Computed values

When gaseous Ni(iPr-fmd)2 (iPr-fmd: N,N'-diisopropylformamidinato) is calculated with PBE0-D3(BJ) (remark: a ground state's spin is unsure), the energy of the triplet relative to the singlet is 1.0 kJ/mol. When SiHF(ads) → SiH(ads) + F(ads) on Si-terminated RhSi(011) (MnP type, axes b < a < c) is calculated with harmonic transition-state theory on rev-vdW-DF2 (remark: this method missed its lab check on barriers), the log10 of the forward rate constant in s⁻¹ (200 °C) is 7.7, the log10 of the forward rate constant in s⁻¹ (300 °C) is 8.5, the log10 of the forward rate constant in s⁻¹ (400 °C) is 9.1 and the log10 of the backward rate constant in s⁻¹ (300 °C, per site at unit coverages) is 8.3. We ran PBEsol on HSE06 geometries on a vacancy of N in beta-Si3N4 (P63/m) (charge -2, spin 1/2, on the N site with 3 Si at a mean 1.74 Å, about Cs symmetry, nucleus: Si with 3 N at 1.79 to 1.82 Å and 1 Si at 2.47 Å, 2.47 Å from the atom with the most spin, mean of 2 alike) (remark: the isotropic part lacks core polarization) and found that its isotropic ²⁹Si hyperfine coupling a is -91.2 MHz and its axial ²⁹Si hyperfine coupling b (A∥ = a + 2b) is -13.7 MHz. We ran r2SCAN+rVV10 on the reaction [C6H6N]* + MoCl5 → Cl* + [C6H6N]MoCl4 at a full inhibitor layer of aniline (bound by aniline + OH* → C6H6N* + H2O; 2.7 per nm²) on amorphous MoO3 with 4.1 OH/nm² (model of the native oxide on Mo) (1.46 nm² supercell) (remark: not checked against measurements; one patch of a glass that a learned potential made) and found that its reaction energy (from the separated reactants to the adsorbed products) is -0.05 eV. We ran HSE06 on r2SCAN geometries on an O atom (bonded to 2 In and 2 Zn; 2.57 Å from the defect) at an O vacancy (charge 0; the missing O was bonded to 1 In, 2 Ga and 1 Zn; nearest metals Ga at 1.5 Å, Zn at 1.7 Å, Ga at 2.4 Å, In at 2.5 Å and In at 3.5 Å) in amorphous InGaZnO4 generated with a cooling rate of 270 K/ps (remark: such values missed their lab check; a learned potential made the glass) and found that its quadrupole coupling C_Q of ¹⁷O is -1.77 MHz. We ran GGA-PBEsol on Al_6 cluster adsorbed on Mo(110) (lowest-lying isomer found, unreacted with the support) (remark: the same calculation in r2SCAN+rVV10 missed its lab check) and found that its binding energy per atom against isolated adatoms (positive if bound) is 0.33 eV, its energy to detach one atom as an isolated adatom is 0.41 eV, its energy per atom relative to the bulk metal is -0.74 eV, its binding energy per atom against free atoms (positive if bound) is 4.55 eV, its energy to split into adsorbed clusters of 4 and 2 atoms is 0.41 eV and its energy to split into adsorbed clusters of 3 and 3 atoms is 0.56 eV. We ran r2SCAN-D4//rev-vdW-DF2 on solid Ag(C10H10F7O2)(PEt3) (C10H10F7O2 has SMILES CC(C)(C)C(=O)C=C([O-])C(F)(F)C(F)(F)C(F)(F)F) (molecular crystal, space group Pbcn, 8 formula units per primitive cell) (remark: the same calculation in rev-vdW-DF2 missed its lab check on differences between like compounds) and found that its static sublimation energy (no vibrations) is 135.7 kJ/mol, its sublimation enthalpy at 298 K is 132.1 kJ/mol and its D4 dispersion part of the static sublimation energy is 78.7 kJ/mol. When an H atom (neighbours In at 1.75 Å (which has 4 O), In at 2.09 Å (5 O); nearest O at 2.41 and 2.52 Å) at interstitial H (charge -1; as H on metal; nearest metals In at 1.7 Å, In at 2.1 Å, Zn at 2.9 Å, Ga at 3.0 Å and In at 3.1 Å) in amorphous In-Ga-Zn-O (In:Ga:Zn = 4:2:3) is calculated with HSE06 on r2SCAN geometries (remark: such values missed their lab check, which had only other elements; a learned potential made the glass; usually not the lowest form at this charge), the quadrupole coupling C_Q of ²H is 0.068 MHz and the field-gradient asymmetry η is 0.14. When an N atom (in a molecule with no bond to the surface; bonded to 2 C and Si; accepting an H bond from O) of intact adsorbed SiMe2(NMe2)2 on α-cristobalite SiO2(101) surface with 4.9 single silanol groups per nm² (at a coverage of 0.61/nm²) is calculated with HSE06 ΔSCF on r2SCAN+rVV10 geometries (remark: not checked against measurements), the core-level N 1s binding-energy shift (relative to N bonded to 2 C and Si in gaseous SiMe2(NMe2)2) is 0.77 eV. We ran GGA-PBEsol on Li and Si co-doped wurtzite AlN (4.17% and 8.33% of cation sites, respectively) (cell and ions relaxed to zero stress, single Al42Si4Li2N48 SQS cell) and found that its static permittivity perpendicular to c (at fixed strain) is 8.42 and its static permittivity along c (at fixed strain) is 10.01. We ran B3LYP-D4/C-PCM on the first transition state in the wet etching of AlN by Cl⁻(aq), modeled as Al-N bond breaking in the Al(OH)2(H2O)-NHAl(OH)2(H2O) cluster (3 further explicit waters, etchant at 1 mol/L, a path on which the metal first binds the new group; at this point: Al-Cl forms) and found that its Al-N distance (bond to the leaving group) is 1.913 Å, its magnitude of the imaginary frequency is 70 cm-1, its Al-Cl distance (forming bond) is 2.871 Å and its angle between the forming bond and the bond to the leaving group is 83 degrees. When the reaction [C5H9O2]* + Hf(NMe2)4 → NMe2* + [C5H9O2]Hf(NMe2)3* (Hf(NMe2)4 = tetrakis(dimethylamido)hafnium) at a full inhibitor layer of pivalic acid (bound by tBuCOOH + OH* → C5H9O2* + H2O; 3.3 per nm²), less one molecule per cell, on amorphous HfO2 with 6.7 OH per nm² (1.19 nm² cell) is calculated with HSE06-D3(BJ)//r2SCAN+rVV10 (remark: not checked against measurements; in the adsorbed product the ligand only bridges to the surface; one patch of a glass that a learned potential made), the reaction energy (from the separated reactants to the adsorbed products) is -0.56 eV.